Computed values

Formula; Symmetry; Method; Enthalpy of formation [eV atom⁻¹]
TlHgInCl6; P312; PET-MAD-S 1.6 (machine-learned potential); -1.2
Pb4SnTe5; R-3m; PET-MAD-S 1.6 (machine-learned potential); -0.5
Mg3ZnAl3Ge2; P-62m; revTPSS; -0.1
ordered Ge0.75Si0.25O2; Immm; DFT-r2SCAN; -2.1
MgAu2Al; P6_3/mmc; PET-OMat-S (machine-learned potential); -0.5
KNaN2Cl; C2/m; DFT-r2SCAN; -0.9
Ba4LiZn3Ge4; I-42m; BEEF-vdW; -0.5
ordered LaAs0.5Sb0.5; P4/mmm; DFT-HSE06; -1.6